First-principles data

At the rev-vdW-DF2//r²SCAN+rVV10 level, H2S/α-cristobalite SiO2(101) with 4.9 NH2 nm⁻² (molecular adsorption, coverage 0.61 nm⁻²) (remark: not checked against measurements; the surface is metastable, as it has a lower form) shows an adsorption energy, defined as E(adsorbate/surface) − E(surface) − E(free adsorbate) of -0.41 eV.

According to r²SCAN+rVV10, the reaction Si-H + CH3OH → Si-OCH3 + H2 of one molecule with one Si-H bond in amorphous Si36N22C28H54 (SiCN:H, [H] = 39 at.%) (at one 1.5 Å bond picked for a low transition state, with the attacked Si bonded to 2 H, 1 N and 1 C, and the leaving H to 1 Si, with the molecule beside it, before it reacts) (remark: the glass is a bond-switching model) has a q_Bader(attacked Si) of 2.80 e, a partial charge (Bader) on the leaving H of -0.67 e, a Bader effective charge of the O atom originating from the molecule of -1.18 e and a QTAIM charge of the transferred H atom of 0.61 e.

According to r²SCAN+rVV10, Pca2₁ HfO2 with Y on 6.25% and Nb on 6.25% of the cation sites ((001) thin film under +2% epitaxial strain, equal biaxial, one Hf28Y2Nb2O64 SQS supercell, single-domain, Cartesian 1 along the longest lattice vector of the polar cell, 3 along +P with fluorite as the zero of polarization) (remark: not checked against measurements) has a piezoelectric stress constant e33 of -2.18 C/m², a piezoelectric stress constant e31 of -3.26 C/m², a piezoelectric stress constant e32 of -1.96 C/m², a piezoelectric stress constant e15 of -0.61 C/m² and a piezoelectric stress constant e24 of 0.47 C/m².

At the transition-state theory on RPBE//r²SCAN+rVV10 level, the reaction Si2H6(g) → Si2H5* + H* (dissociative adsorption) at the two atoms of one dimer (bare Ge and bare Ge) on otherwise Cl-covered Ge(001)-2×1 (2.56 nm² cell) (remark: r2SCAN+rVV10 missed its lab check on barriers) shows a lg(r/s⁻¹) per free surface site, gas → TS, 1 Torr, 300 °C of -5.0, a lg(r/s⁻¹) per free surface site, gas → TS, 1 Torr, 400 °C of -4.0 and a lg(r/s⁻¹) per free surface site, gas → TS, 1 Torr, 500 °C of -3.2.